DFT results

Q: What does HSE06@PBE give for the orthorhombic NaKSe (100) surface (space group Pnma, No. 62) (film 8.1 angstroms in thickness)?
A: The calculated band gap Eg is 2.47 eV.